| compound | system | method | remark | energy barrier with respect to the adsorbed state [eV] | transition-state energy relative to the separated reactants [eV] |
|---|---|---|---|---|---|
| methyl-functionalized amorphous SiO2 (model of SiOCH) with 2.8 Si-CH3/nm² and 1.4 OH/nm² | reaction O-H* + RuCp2 → O-Ru(C5H5)* + CpH (RuCp2 = bis(cyclopentadienyl)ruthenium), 1.45 nm² cell | rev-vdW-DF2//r2SCAN+rVV10 | r2SCAN+rVV10 missed its lab check on barriers; a lower path may exist; one patch of a glass that a learned potential made; the slab may have a lower form | 2.03 | 1.37 |